Q: What does DFT (PBEsol) give for a (0 1 0)-oriented surface of Mg2 O4 Si1 (Pbam, No. 55) (8.8 Å film)?
A: The E_vac − E_VBM is 5.93 eV.

Task: estimate the PBEsol+D3(BJ) result for the (110) surface of chalcopyrite CdSnAs2 (I-42d) (6.5 Å film).
Answer: E_vac − E_VBM 5.02 eV

Task: estimate the PBE0@PBE result for a (1 0 0)-oriented surface of C1 Cs1 N1 S1 (Pnma, No. 62) (11.9 Å film).
Answer: E_vac − E_VBM 6.68 eV

Q: What does HSE06@PBE give for a (1 1 0)-oriented surface of As1 Ga1 (10.1 Å film)?
A: The E_vac − E_VBM is 5.27 eV.
In experiments on it, the ionisation energy is 5.56 eV ((110) face).

Task: estimate the rev-vdW-DF2 result for a 2D form of B1 P1 (P63/mmc, No. 194) (2 layers).
Answer: E_vac − E_VBM 5.37 eV

Q: What does DFT (PBEsol) give for a 2D form of Bi1 Sb3 Se4 Te2 (remark: doubtful)?
A: The E_vac − E_VBM is 5.43 eV.

Task: estimate the r2SCAN meta-GGA result for a (1 0 0)-oriented surface of Mg1 Te3 Zn2 (Imm2, No. 44) (8.7 Å film).
Answer: E_vac − E_VBM 5.67 eV

Task: estimate the DFT (PBEsol) result for a (0 1 0)-oriented surface of ordered Mg0.5Zn0.5O (Pmc21, No. 26) (5.6 Å film).
Answer: E_vac − E_VBM 5.44 eV

Q: What does DFT (PBEsol) give for a (0001)-oriented surface of rhombohedral In2O3 (7.3 Å film)?
A: The E_vac − E_VBM is 6.78 eV.
In experiments on In2O3 (Ia-3), the ionisation energy is 8.15 eV.

Task: estimate the DFT-LDA result for the (100) surface of Al3P2As (Pmn21) (9.9 Å film).
Answer: E_vac − E_VBM 5.67 eV

Task: estimate the DFT-LDA result for a 2D form of ordered W0.5Mo0.5O3 (Pm, No. 6) (2 layers) (remark: doubtful).
Answer: E_vac − E_VBM 7.96 eV

Task: estimate the PBE+D3 result for a (1 0 0)-oriented surface of Ga1 In2 Sb3 (I-4m2, No. 119) (4.6 Å film).
Answer: E_vac − E_VBM 4.71 eV

Q: What does r2SCAN meta-GGA give for a (1 1 0)-oriented surface of Ba1 O4 W1 (I41/amd, No. 141) (8.5 Å film)?
A: The E_vac − E_VBM is 7.37 eV.

Q: What does HSE06@PBE give for a sheet of HfSeS (P3m1) (1 layer)?
A: The E_vac − E_VBM is 6.18 eV.

Task: estimate the DFT (PBE) result for a (11-20)-oriented surface of C2 Si1 Ti1 (R3m, No. 160) (6.4 Å film).
Answer: E_vac − E_VBM 4.22 eV

Q: What does PBE+D3(BJ) give for a 2D form of ordered MoS1.5Se0.5 (P2/m, No. 10) (2 layers)?
A: The E_vac − E_VBM is 5.62 eV.